First-principles data

## Nb (niobium) (Im-3m, no. 229), Cr_{i} migration
optB86b-vdW on r²SCAN geometries results
remark: the same calculation in r2SCAN missed its lab check
energy of the highest saddle above the substitutional guest: 2.63 eV

## Ta (tantalum) (Im-3m, no. 229), Fe_{i} migration
RPBE on r²SCAN geometries results
remark: the same calculation in r2SCAN missed its lab check
energy of the highest saddle above the substitutional guest: 2.70 eV